IrSi (Pnma), Co migration by the vacancy mechanism, on Ir's site, paired with a vacancy of Ir, axes b < a < c / DFT (r2SCAN) / Bader charge of Co (in the lowest state) -0.04 e / magnetic moment of Co (in the lowest state) 1.04 μB / relaxation volume (in the lowest state) -7.5 Å³ / shortest Co-Si distance (in the lowest state) 2.37 Å / shortest Co-Ir distance (in the lowest state) 2.77 Å